CH3NH(a) → CH3(a) + NH(a) at the Si-terminated MoSi2(112) surface, tetragonal polymorph / r2SCAN+rVV10//rev-vdW-DF2 (remark: the same calculation in rev-vdW-DF2 missed its lab check) / energy barrier for the surface reaction from the adsorbed initial state 2.24 eV
dissociation step *CHCO → *CH + *CO on the (10-11) facet of Ru / r2SCAN+rVV10//rev-vdW-DF2 (remark: the same calculation in rev-vdW-DF2 missed its lab check) / energy barrier for the surface reaction from the adsorbed initial state 0.53 eV
CH3C(CH2)CH3* dissociation to CH3C(CH)CH3* and H* on the Mo/N termination of β-Mo2N(001) / r2SCAN+rVV10//rev-vdW-DF2 (remark: the same calculation in rev-vdW-DF2 missed its lab check) / energy barrier for the surface reaction from the adsorbed initial state 0.63 eV / Ea,app (from the gas-phase reactant) -1.06 eV
HCN* dissociation into CH* and N* on the Si-terminated C49-TiSi2(021) surface (a < c < b) / r2SCAN+rVV10//rev-vdW-DF2 (remark: the same calculation in rev-vdW-DF2 missed its lab check) / energy barrier for the surface reaction from the adsorbed initial state 0.71 eV / Ea,app (from the gas-phase reactant) -1.30 eV